DFT results

1. CaYCuSe2S in #63: HSE06 + SOC undoped conductivity over relaxation time (900 K) 5.4e-05 ×10¹⁸ per Ω m s
2. BiInTe in #62: HSE06 + SOC undoped conductivity over relaxation time (c, 300 K) 0.00041 ×10¹⁸ per Ω m s, undoped conductivity over relaxation time (c, 600 K) 0.037 ×10¹⁸ per Ω m s, undoped conductivity over relaxation time (c, 900 K) 0.23 ×10¹⁸ per Ω m s